{"formula": "MnFe6Co5", "sg": "Cmmm", "case": "fluorine in an interstitial position", "xc": "r2SCAN", "binding energy of an extra fluorine atom to the host lattice [eV]": -0.68, "relaxation volume of one F interstitial [Å^3]": 15.8, "total magnetic moment of the cell with one extra F atom relative to the pristine cell [Bohr magnetons]": 2.32}
{"formula": "HfMoC2", "sg": "R3m", "case": "fluorine in an interstitial position", "xc": "r2SCAN", "remark": "with the framework broken", "binding energy of an extra fluorine atom to the host lattice [eV]": -1.13}
{"formula": "ilmenite-type LiNbO3", "sg": "R-3", "case": "interstitial F", "xc": "r2SCAN", "remark": "with the framework broken", "binding energy of an extra fluorine atom to the host lattice [eV]": 0.09}
{"formula": "Zr3Al3C5", "sg": "P63/mmc", "case": "fluorine in an interstitial position", "xc": "r2SCAN", "remark": "sensitive to the k-mesh", "binding energy of an extra fluorine atom to the host lattice [eV]": 1.28}
{"formula": "Hf3ZrN4", "sg": "P63/mmc", "case": "fluorine in an interstitial position", "xc": "r2SCAN", "binding energy of an extra fluorine atom to the host lattice [eV]": 1.47, "relaxation volume of one F interstitial [Å^3]": 10.1, "total magnetic moment of the cell with one extra F atom relative to the pristine cell [Bohr magnetons]": 0.00}
{"formula": "TiGeSi", "sg": "C2/c", "case": "interstitial F", "xc": "r2SCAN", "binding energy of an extra fluorine atom to the host lattice [eV]": 0.80, "relaxation volume of one F interstitial [Å^3]": 14.3, "total magnetic moment of the cell with one extra F atom relative to the pristine cell [Bohr magnetons]": 0.00}
{"formula": "α-Al2O3", "case": "fluorine in an interstitial position", "xc": "r2SCAN", "remark": "with the framework broken", "binding energy of an extra fluorine atom to the host lattice [eV]": -3.03}
{"formula": "Sr5La5CuNi4O20", "sg": "P1", "case": "fluorine in an interstitial position", "xc": "r2SCAN", "binding energy of an extra fluorine atom to the host lattice [eV]": 2.35, "relaxation volume of one F interstitial [Å^3]": 7.0, "total magnetic moment of the cell with one extra F atom relative to the pristine cell [Bohr magnetons]": -1}